Simulation summary

We ran MACE-MPA-0 (machine-learned potential) on SrPd₂Ga₂ in I4/mmm, tetragonal and found that its lowest zone-centre optic mode frequency (negative when imaginary) is 64.92 cm^-1.